| Compound | System | Method | Minimum Cu–O_carboxyl bond distance [Å] | Maximum bond length d(Cu–O) to the ligand's carboxyl oxygen [Å] | Minimum bond length between Cu and the ligand's amino N [Å] | Maximum Cu–N_amine distance [Å] |
|---|---|---|---|---|---|---|
| aqueous-phase [Cu(C10H13N2O8)]− | distorted octahedral, doublet, ligand bound by 2 amine N and 4 carboxyl O, protonated at carboxyl O; ligand, in any protonation state: ethylenediaminetetraacetate | B3LYP-D4/C-PCM with no outer waters | 1.991 | 2.497 | 2.044 | 2.088 |